Calculated properties

short-circuited MoN/wz-Al0.86B0.14N/MoN heterostructure (Mo-terminated electrodes, all layers (0001)-oriented), 8 cation planes thick, ordered alloy with zigzag chains of the rarer cation, NiAs-type MoN strained to fit the film, single domain; RPBE on r2SCAN+rVV10 geometries (remark: the same calculation in HSE06 missed its lab check; the electrode is strained by up to 6.4%; an interface reacted); electron Schottky barrier height with polarization pointing away from the interface: 2.02 eV; Φn (P pointing toward the interface): 2.22 eV; depth of the valence-band maximum below the electrode Fermi level (P away from the interface): 2.51 eV; Schottky barrier for holes ΦBp (P toward the contact): 2.31 eV
short-circuited metal-insulator-metal stack (metal: Mo(110), insulator: wurtzite Al0.67Sc0.33N(0001)), 8 cation planes thick, ordered alloy with zigzag chains of the rarer cation, bcc Mo strained to fit the film, single domain, with 1/3 O added for each outermost cation at its top interface, polarized away from the top interface; LDA on r2SCAN+rVV10 geometries (remark: the same calculation in HSE06 missed its lab check; an interface reacted); electron Schottky barrier height with polarization pointing away from the interface: 1.09 eV; Φn (P pointing toward the interface): 1.09 eV; depth of the valence-band maximum below the electrode Fermi level (P away from the interface): 1.68 eV; Schottky barrier for holes ΦBp (P toward the contact): 1.69 eV
shorted capacitor of wurtzite Al0.67Sc0.33N (0001) on Pt(111) and under Ti(0001), 8 cation planes thick, ordered alloy with zigzag chains of the rarer cation, fcc Pt and hcp Ti strained to fit the film, single domain, polarized away from the top interface; spin-polarized r2SCAN+rVV10 on geometries relaxed without spin (remark: the same calculation in HSE06 missed its lab check; an electrode reconstructed; an interface reacted); electron Schottky barrier height with polarization pointing away from the interface: 1.09 eV; Φn (P pointing toward the interface): 2.28 eV; depth of the valence-band maximum below the electrode Fermi level (P away from the interface): 2.40 eV; Schottky barrier for holes ΦBp (P toward the contact): 1.21 eV
a shorted capacitor of tetragonal (P4mm) PbZr0.5Ti0.5O3 (001) between Ir-ended IrAl(001) electrodes, 16 cation planes thick, ending in (Zr,Ti)O2 below and PbO above, ordered alloy, CsCl-type IrAl strained to fit the film, abrupt single-domain model, polarized toward the top interface; PBEsol on r2SCAN+rVV10 geometries (remark: the same calculation in HSE06 missed its lab check; the electrode is strained by up to 5.7%; sensitive to the k-mesh); electron Schottky barrier height with polarization pointing away from the interface: 1.03 eV; Φn (P pointing toward the interface): 0.96 eV; depth of the valence-band maximum below the electrode Fermi level (P away from the interface): 1.37 eV; Schottky barrier for holes ΦBp (P toward the contact): 1.44 eV
wurtzite-phase GaN(0001) capacitor with NbO2-terminated SrNbO3(001) top and bottom electrodes shorted together, d = 8 cation planes, cubic perovskite SrNbO3 strained onto the film lattice, single-domain state; PBEsol with a finer k-mesh on r2SCAN+rVV10 geometries (remark: the same calculation in HSE06 missed its lab check; an interface reacted; sensitive to the k-mesh; in GaN, electron barriers came out too high and hole barriers too low); electron Schottky barrier height with polarization pointing away from the interface: 0.61 eV; Φn (P pointing toward the interface): 0.74 eV; depth of the valence-band maximum below the electrode Fermi level (P away from the interface): 1.30 eV; Schottky barrier for holes ΦBp (P toward the contact): 1.17 eV
a shorted capacitor of polar (Pca21) Hf0.5Zr0.5O2 (111) between Ru(0001) electrodes, 6 cation planes thick, ordered alloy, hcp Ru strained to fit the film, abrupt single-domain model, polarization counted from cubic fluorite, with Pt in place of the metal of the electrode's first plane at its top interface, polarized away from the top interface; r2SCAN+rVV10 (remark: the same calculation in HSE06 missed its lab check); electron Schottky barrier height with polarization pointing away from the interface: 2.33 eV; Φn (P pointing toward the interface): 2.07 eV; depth of the valence-band maximum below the electrode Fermi level (P away from the interface): 2.25 eV; Schottky barrier for holes ΦBp (P toward the contact): 2.52 eV
polar o-phase (Pca21) Hf0.5Zr0.5O2 (111) layer between two grounded Pt (111) contacts, 6 cation planes thick, ordered alloy, fcc Pt strained to fit the film, abrupt single-domain model, polarization counted from cubic fluorite, with 1/2 O removed and 1/2 N added for each outermost cation at its top interface, polarized away from the top interface; PBEsol on r2SCAN+rVV10 geometries (remark: the same calculation in HSE06 missed its lab check); electron Schottky barrier height with polarization pointing away from the interface: 1.79 eV; Φn (P pointing toward the interface): 2.02 eV; depth of the valence-band maximum below the electrode Fermi level (P away from the interface): 2.24 eV; Schottky barrier for holes ΦBp (P toward the contact): 2.01 eV
short-circuited TiN(111)/ZrO2(001)/TiN(111) capacitor with a polar Pca2_1 film and Ti-terminated electrodes, 8 cation planes thick, rock-salt TiN strained to fit the film, abrupt single-domain model, polarization counted from cubic fluorite, with 1/2 O added and 1/2 H added for each outermost cation at its top interface, polarized away from the top interface; RPBE on r2SCAN+rVV10 geometries (remark: the same calculation in HSE06 missed its lab check; a band edge is near the Fermi level in r2SCAN+rVV10, so carriers may spill into the film; electrons in the film probably pin an interface's barrier); electron Schottky barrier height with polarization pointing away from the interface: 0.72 eV; Φn (P pointing toward the interface): 0.19 eV; depth of the valence-band maximum below the electrode Fermi level (P away from the interface): 3.24 eV; Schottky barrier for holes ΦBp (P toward the contact): 3.77 eV
short-circuited metal-insulator-metal stack (metal: Pt(111), insulator: wurtzite AlN(0001)), 8 cation planes thick, fcc Pt strained to fit the film, abrupt single-domain model, with 1 N added for each outermost cation at its top interface, polarized away from the top interface; TASK on r2SCAN+rVV10 geometries (remark: the same calculation in HSE06 missed its lab check; an electrode reconstructed); electron Schottky barrier height with polarization pointing away from the interface: 4.99 eV; Φn (P pointing toward the interface): 4.46 eV; depth of the valence-band maximum below the electrode Fermi level (P away from the interface): 1.01 eV; Schottky barrier for holes ΦBp (P toward the contact): 1.54 eV
short-circuited metal-insulator-metal stack (metal: Pt(111), insulator: wurtzite Al0.67Sc0.33N(0001)), 8 cation planes thick, ordered alloy with zigzag chains of the rarer cation, fcc Pt strained to fit the film, abrupt single-domain model, with 1 N removed and 1 O added for each outermost cation at its top interface, polarized toward the top interface; LDA on r2SCAN+rVV10 geometries (remark: the same calculation in HSE06 missed its lab check; a band edge is near the Fermi level in r2SCAN+rVV10, so carriers may spill into the film); electron Schottky barrier height with polarization pointing away from the interface: 1.24 eV; Φn (P pointing toward the interface): -0.26 eV; depth of the valence-band maximum below the electrode Fermi level (P away from the interface): 1.05 eV; Schottky barrier for holes ΦBp (P toward the contact): 2.56 eV
a shorted capacitor of polar (Pca21) HfO2 (001) between W(110) electrodes, 8 cation planes thick, bcc W strained to fit the film, abrupt single-domain model, polarization counted from cubic fluorite, with 1/2 H added for each outermost cation at its top interface, polarized toward the top interface; PBEsol with a finer k-mesh on r2SCAN+rVV10 geometries (remark: the same calculation in HSE06 missed its lab check); electron Schottky barrier height with polarization pointing away from the interface: 1.57 eV; Φn (P pointing toward the interface): 1.88 eV; depth of the valence-band maximum below the electrode Fermi level (P away from the interface): 2.82 eV; Schottky barrier for holes ΦBp (P toward the contact): 2.51 eV
short-circuited TiN(111)/HfO2(001)/TiN(111) capacitor with a polar Pca2_1 film and Ti-terminated electrodes, 8 cation planes thick, rock-salt TiN strained to fit the film, abrupt single-domain model, polarization counted from cubic fluorite, with 1 O removed for each outermost cation at its top interface, polarized toward the top interface; PBEsol on r2SCAN+rVV10 geometries (remark: the same calculation in HSE06 missed its lab check; electrons in the film probably pin an interface's barrier); electron Schottky barrier height with polarization pointing away from the interface: 0.87 eV; Φn (P pointing toward the interface): 0.32 eV; depth of the valence-band maximum below the electrode Fermi level (P away from the interface): 3.48 eV; Schottky barrier for holes ΦBp (P toward the contact): 4.02 eV